DFT results

| Formula | Symmetry | System | Method | Remark | Result |
|---|---|---|---|---|---|
| WGeSi | C2/m | In incorporated on the Ge sublattice, 1 in 12 | r2SCAN | - | cell length a 8.679 Å; cell parameter along the b axis 3.276 Å; unit-cell parameter c 6.570 Å; mean dopant–neighbour distance over the 10 closest atoms 2.751 Å; per-atom volume change ΔV/V<sub>0</sub> 1.286 % |
| ordered Ga<sub>0.8</sub>Al<sub>0.2</sub>P<sub>0.6</sub>Sb<sub>0.4</sub> | Cm | - | revPBE+D3(BJ) | doubtful: it includes the strain energy of another functional's geometry | E<sub>form</sub> -0.22 eV atom⁻¹ |
| CdMnS<sub>2</sub> (11-20) surface | R3m | 6.1 Å film | PBEsol | not the ground state; doubtful: it includes the strain energy of another functional's geometry | surface energy per unit area 0.50 J/m² |
| ZrWAl6 | C2/m | Sn substituting for Al (next to 8 Al, 2 W and 2 Zr), under +1% of biaxial strain in the (001) plane ({101} on the underlying tetragonal axes), 8.33% Sn | r2SCAN | - | DOS within ~0.4 eV of E<sub>F</sub> 0.251 states/eV per atom |
| ordered Cs<sub>0.5</sub>Li<sub>0.5</sub>Br (100) surface | P4/nmm | 10.5 Å film | HSE06@PBE | - | E<sub>vac</sub> − E<sub>CBM</sub> 1.53 eV |
| YAgMg | P31m | neutral Mg-on-Ag antisite defect, 27-atom cell | rev-vdW-DF2 | - | DOS within ~0.4 eV of E<sub>F</sub> 0.845 states/eV per atom |
| cupric oxide | - | (101)-oriented film, about 8 Å thick | LDA | - | DOS within ~0.2 eV of E<sub>F</sub> 0.673 states/eV per atom |
| WNi (110) surface | P4/mmm | 5.6 Å film | PBEsol | - | average nearest-neighbour interatomic distance 2.549 Å; slab thickness between the outermost nuclei 3.646 Å; minimum nearest-neighbour distance 2.521 Å |